Simulation summary

La2Ni8InGa (P-6m2, no. 187) was studied in DFT (PBEsol), where its energy of formation equals -0.33 eV per atom.
B19 TiPt (Pmma, no. 51) was studied in MACE-MPA-0 (machine-learned potential), where its energy of formation equals -0.93 eV per atom.
Within DFT (PBEsol), T1-phase NaNbO3 (Cmcm, no. 63) is found to have an energy of formation of -2.57 eV per atom. Experiment gives NaNbO3 (Pbcm) a formation enthalpy of -1315.9 kJ/mol (298 K).
NbWSSe3 (P3m1, no. 156) was studied in PBE+D3(BJ), where its energy of formation equals -0.77 eV per atom.
FeCo5Pd2 (P3m1) was studied in DFT (LDA), where its energy of formation equals 0.10 eV per atom.
Within SevenNet-0 (machine-learned potential), LaMnCrIr2As12 (P-1, no. 2) is found to have an energy of formation of -0.47 eV per atom.
Within DFT (PBE), SrGaAl2Si (P-3m1, no. 164) is found to have an energy of formation of -0.23 eV per atom.
Ag2In (P63/mmc, no. 194) was studied in DFT (PBEsol), where its energy of formation equals -0.03 eV per atom.
Within DFT (r2SCAN), NaCu7O4 (P2/m, no. 10) (remark: doubtful: it includes the strain energy of another functional's geometry) is found to have an energy of formation of -0.63 eV per atom.
Sn2Si2CGe3 (Pm, no. 6) was studied in DFT (PBEsol), where its energy of formation equals 0.24 eV per atom.
Within DFT (LDA), Ga4C (P-43m, no. 215) is found to have an energy of formation of 0.52 eV per atom.
Within DFT (PBEsol), spinel ZnGa2O4 (Fd-3m, no. 227) is found to have an energy of formation of -1.86 eV per atom.
CuAu2In3 (P3m1) was studied in DFT (r2SCAN) (remark: doubtful: it includes the strain energy of another functional's geometry), where its energy of formation equals 0.00 eV per atom.
Zn5Hg2SeTe6 (Imm2, no. 44) was studied in DFT (PBE), where its energy of formation equals -0.39 eV per atom.
CaCoNiP2 (I-4m2) was studied in MACE-MPA-0 (machine-learned potential), where its energy of formation equals -0.83 eV per atom.
Cd2AsI (R3m, no. 160) was studied in rVV10 (remark: doubtful: it includes the strain energy of another functional's geometry), where its energy of formation equals -0.35 eV per atom.